{"formula": "amorphous phase of In-Ga-Zn-O with 3:2:1 cation stoichiometry", "case": "O atom (bonded to 1 In and 2 Ga at 1.83 to 2.11 Å), pristine, quenched model 8", "xc": "r2SCAN with semicore states", "remark": "such values missed their lab check; a learned potential made the glass", "electric quadrupole coupling constant C_Q of the O-17 nucleus [MHz]": 5.43}
{"formula": "amorphous phase of In-Ga-Zn-O with 1:2:1 cation stoichiometry", "case": "O atom (bonded to 2 In and 1 Ga; 3.56 Å from the defect) at interstitial H (charge +1; as a hydroxyl; nearest metals Ga at 2.4 Å, Ga at 2.4 Å, Zn at 2.6 Å, Zn at 2.7 Å and In at 2.8 Å)", "xc": "LAK on r2SCAN geometries", "remark": "such values missed their lab check; a learned potential made the glass", "electric quadrupole coupling constant C_Q of the O-17 nucleus [MHz]": 4.53}
{"formula": "amorphous gallium-zinc oxide (1:5 Ga:Zn)", "case": "O atom (bonded to 2 Ga and 2 Zn at 1.84 to 2.48 Å), pristine, quenched model 3", "xc": "LAK on r2SCAN geometries", "remark": "such values missed their lab check; a learned potential made the glass; the sign means little, as η is near 1", "electric quadrupole coupling constant C_Q of the O-17 nucleus [MHz]": 3.69}
{"formula": "amorphous phase of In-Ga-Zn-O with 2:1:3 cation stoichiometry", "case": "O atom (bonded to 2 In and 2 Zn; to 1 In and 2 Zn without the defect; 2.90 Å from the defect) at interstitial H (charge -1; as H on metal; nearest metals Zn at 1.7 Å, In at 1.9 Å, Zn at 2.9 Å, Zn at 3.4 Å and Ga at 3.5 Å)", "xc": "HSE06 on r2SCAN geometries", "remark": "such values missed their lab check; a learned potential made the glass; usually not the lowest form at this charge; includes a lasting rearrangement of the glass", "electric quadrupole coupling constant C_Q of the O-17 nucleus [MHz]": 1.77}
{"formula": "amorphous In-Zn oxide (In:Zn = 2:1)", "case": "O atom (bonded to 1 In and 3 Zn at 2.00 to 2.18 Å), defect-free, quenched sample 8", "xc": "LAK on r2SCAN geometries", "remark": "such values missed their lab check; a learned potential made the glass", "electric quadrupole coupling constant C_Q of the O-17 nucleus [MHz]": 2.46}
{"formula": "amorphous In-Zn oxide (In:Zn = 1:3)", "case": "O atom (bonded to 3 In and 1 Zn; 3.50 Å from the defect) at an O vacancy holding one H (charge -1; as H on metal; the missing O was bonded to 3 In and 1 Zn; nearest metals In at 1.6 Å, In at 2.0 Å, Zn at 2.3 Å, In at 2.7 Å and In at 3.6 Å)", "xc": "LAK on r2SCAN geometries", "remark": "such values missed their lab check; a learned potential made the glass; it may ionize in a larger cell; metals trap two of the electrons, and in HSE06 such forms are almost never as stable as charge +1", "electric quadrupole coupling constant C_Q of the O-17 nucleus [MHz]": -1.80}
{"formula": "amorphous In-Ga-Zn oxide (In:Ga:Zn = 5:1:3)", "case": "O atom (bonded to 2 In and 1 Zn; to 2 In and 2 Zn without the defect; 3.09 Å from the defect) at an O vacancy (charge +2; the missing O was bonded to 2 In and 2 Zn; nearest metals In at 2.3 Å, In at 2.5 Å, Zn at 2.5 Å, Zn at 2.7 Å and Zn at 2.8 Å)", "xc": "HSE06 on r2SCAN geometries", "remark": "such values missed their lab check; a learned potential made the glass; includes a lasting rearrangement of the glass", "electric quadrupole coupling constant C_Q of the O-17 nucleus [MHz]": 4.47}
{"formula": "amorphous phase of In-Ga-Zn-O with 2:3:1 cation stoichiometry", "case": "O atom (bonded to 3 In and 1 Zn at 2.09 to 2.24 Å), pristine, quenched model 7", "xc": "r2SCAN with semicore states", "remark": "such values missed their lab check; a learned potential made the glass", "electric quadrupole coupling constant C_Q of the O-17 nucleus [MHz]": -3.86}
{"formula": "amorphous indium-zinc oxide (5:1 In:Zn)", "case": "O atom (bonded to 4 In; 3.19 Å from the defect) at interstitial H (charge +1; as a hydroxyl; nearest metals In at 2.7 Å, Zn at 2.7 Å, In at 2.8 Å, In at 2.9 Å and In at 3.2 Å)", "xc": "LAK on r2SCAN geometries", "remark": "such values missed their lab check; a learned potential made the glass; includes a lasting rearrangement of the glass", "electric quadrupole coupling constant C_Q of the O-17 nucleus [MHz]": -1.26}
{"formula": "amorphous phase of In-Ga-Zn-O with 5:1:6 cation stoichiometry", "case": "O atom (bonded to 2 In and 2 Zn; 3.11 Å from the defect) at an O vacancy holding one H (charge +1; as H on metal; the missing O was bonded to 1 In and 2 Zn; nearest metals Zn at 1.9 Å, Zn at 2.0 Å, In at 2.3 Å, Zn at 2.8 Å and Zn at 3.1 Å)", "xc": "LAK on r2SCAN geometries", "remark": "such values missed their lab check; a learned potential made the glass; includes a lasting rearrangement of the glass", "electric quadrupole coupling constant C_Q of the O-17 nucleus [MHz]": 1.89}
{"formula": "amorphous indium-zinc oxide (1:1 In:Zn)", "case": "O atom (bonded to 4 In; 3.95 Å from the defect) at an O vacancy (charge +2; the missing O was bonded to 2 In and 2 Zn; nearest metals Zn at 2.1 Å, Zn at 2.2 Å, In at 2.3 Å, In at 2.8 Å and In at 3.3 Å)", "xc": "HSE06 on r2SCAN geometries", "remark": "such values missed their lab check; a learned potential made the glass", "electric quadrupole coupling constant C_Q of the O-17 nucleus [MHz]": 2.55}
{"formula": "amorphous In₂O₃", "case": "O atom (bonded to 4 In; 3.92 Å from the defect) at interstitial H (charge -1; as a hydroxyl; nearest metals In at 2.5 Å, In at 2.6 Å, In at 2.6 Å, In at 2.7 Å and In at 3.0 Å)", "xc": "HSE06 on r2SCAN geometries", "remark": "such values missed their lab check; a learned potential made the glass; it may ionize in a larger cell; metals trap two of the electrons, and in HSE06 such forms are almost never as stable as charge +1; includes a lasting rearrangement of the glass", "electric quadrupole coupling constant C_Q of the O-17 nucleus [MHz]": 1.90}
{"formula": "amorphous indium-gallium oxide (1:1 In:Ga)", "case": "O atom (bonded to 1 In and 2 Ga; 3.11 Å from the defect) at two interstitial H from a split H2 (charge 0; as one H on metal and a hydroxyl; the metals nearest to either H are In at 1.8 Å, Ga at 2.3 Å, In at 2.7 Å, In at 2.7 Å and In at 2.8 Å)", "xc": "HSE06 on r2SCAN geometries", "remark": "such values missed their lab check; a learned potential made the glass", "electric quadrupole coupling constant C_Q of the O-17 nucleus [MHz]": 5.55}
{"formula": "amorphous phase of In-Ga-Zn-O with 1:1:2 cation stoichiometry", "case": "O atom (bonded to 1 In and 2 Ga at 1.87 to 2.11 Å), pristine, quenched model 7", "xc": "r2SCAN with semicore states", "remark": "such values missed their lab check; a learned potential made the glass", "electric quadrupole coupling constant C_Q of the O-17 nucleus [MHz]": 6.39}
{"formula": "amorphous In-Ga oxide (In:Ga = 1:5)", "case": "O atom (bonded to 3 Ga; 3.31 Å from the defect) at an O vacancy with one H 4.1 Å away (charge +1; as H on metal; the missing O was bonded to 3 Ga; the metals nearest to the vacant site are Ga at 2.2 Å, Ga at 2.6 Å, Ga at 2.9 Å, Ga at 3.1 Å and Ga at 3.1 Å)", "xc": "DFT (r2SCAN)", "remark": "such values missed their lab check; a learned potential made the glass", "electric quadrupole coupling constant C_Q of the O-17 nucleus [MHz]": 5.19, "quadrupolar asymmetry": 0.41}
{"formula": "amorphous InGaZnO4 (cooled at 270 K/ps)", "case": "O atom (bonded to 1 In, 1 Ga and 1 Zn; 2.03 Å from the defect) at interstitial H (charge +1; as a hydroxyl; nearest metals Zn at 2.3 Å, Zn at 2.6 Å, In at 2.7 Å, Ga at 2.7 Å and Zn at 2.7 Å)", "xc": "LAK on r2SCAN geometries", "remark": "such values missed their lab check; a learned potential made the glass", "electric quadrupole coupling constant C_Q of the O-17 nucleus [MHz]": 5.19}